Calculated properties

* IrSbP [P2_1/c], +1.6% biaxial (001) strain at constant perpendicular cell length: DD-RSH-CAM calculated bandgap 1.19 eV